harmonic transition-state theory on r2SCAN+rVV10//rev-vdW-DF2 predicts that the elementary step Pt(acac)* + O* → Pt(CH3C(O)CHC(CH2)O)* + OH* on the Pt(111) surface (acac: acetylacetonate) (remark: the same calculation in rev-vdW-DF2 missed its lab check on barriers; the barrier may be too low, as DFT didn't follow the whole path) has a base-10 logarithm of the per-site forward rate constant in s⁻¹ at 200 °C and unit coverages of 2.1, a base-10 logarithm of the per-site forward rate constant in s⁻¹ at 300 °C and unit coverages of 3.6, a base-10 logarithm of the per-site forward rate constant in s⁻¹ at 400 °C and unit coverages of 4.8 and a common logarithm of the rate constant of the back reaction in s⁻¹ per site, at 300 °C and unit coverages of 1.6.
G0W0@ωB97X-D3(BJ)//ωB97X-D3(BJ) predicts that gaseous Ag(C2H4) (name: (ethylene)silver) (remark: not checked against measurements) has a vertical ionization energy from occupied level 7 (counted from the HOMO, degenerate levels as one) of 12.2 eV, a vertical ionization energy from occupied level 8 (counted from the HOMO, degenerate levels as one) of 13.7 eV, a vertical ionization energy from occupied level 9 (counted from the HOMO, degenerate levels as one) of 15.5 eV, a vertical ionization energy from occupied level 10 (counted from the HOMO, degenerate levels as one) of 16.9 eV, a vertical ionization energy from occupied level 11 (counted from the HOMO, degenerate levels as one) of 20.2 eV and a vertical ionization energy from occupied level 12 (counted from the HOMO, degenerate levels as one) of 25.2 eV.
HSE06 hybrid DFT predicts that H_i–N_S in 2H-WS2 (2H polytype, at the measured lattice, charge 0, C3v symmetry, local vibrational mode: the 2nd highest of 4, a bend or wag of H across its bond to N, 2-fold degenerate) has a harmonic wavenumber of 934 cm-1.
ωB97M-V/SMD//B3LYP-D4 predicts that the second transition state in the aqueous cleavage of the Si-H bond of SiH2(GeH3)-H (a cluster model of SiGe) by HF2⁻ with NH4⁺ (3 further explicit waters, etchant at 1 mol/L, its parts already together, associative path; at this point: Si-H breaks and H transfer) has a WBI of the Si–H bond to the leaving group of 0.36, an IAO partial charge of the central Si of 0.77 e and an IAO charge on the leaving H of -0.26 e.
HSE06 hybrid DFT predicts that C_i–Al_Si in Si (M_tot = 1 μ_B at q = 0, M_tot = 0 μ_B at q = -1, metastable state at q = 0) has a (0/-1) CTL above the VBM of 0.65 eV and a (0/-1) CTL below the CBM of 0.49 eV.
rev-vdW-DF2 gives the band of the scissor of CH2 bonded to C and S (one mode per cell) at the reacting site after the step EtSH → SEt* + H* (EtSH dissociates at a bond to H) on Ru(0001) with no preadsorbed species (cell area 1.0 nm²) (remark: not checked against measurements; the product may have lower forms) a surface-normal component of the infrared intensity per cell of 0.5 km/mol.
PBEsol on rescaled r2SCAN geometries predicts that interstitial Cl in W2C (space group P-31m) (under 1 bar each of HCl and H2, if no compound forms) (remark: not checked against measurements) has a base-10 logarithm of the solid solubility of chlorine at 100 °C in atoms per matrix atom of -89.2, a base-10 logarithm of the solid solubility of chlorine at 400 °C in atoms per matrix atom of -52.1 and a base-10 logarithm of the solid solubility of chlorine at 800 °C in atoms per matrix atom of -34.9.
r2SCAN+rVV10 predicts that the band of the skeletal bend at CH bonded to two C and two Mo (the lower in wavenumber of 2 such; 2 modes per cell) at the reacting site before the step C5H5* → C5H4* + H* (earlier: Cp is adsorbed alone) on Mo(110) with no preadsorbed species (cell area 1.1 nm²) (remark: such values missed their lab check in r2SCAN+rVV10) has a harmonic wave number of the lowest-energy mode in the band of 560 cm-1 and a harmonic frequency ω of the band's highest-frequency mode of 569 cm-1.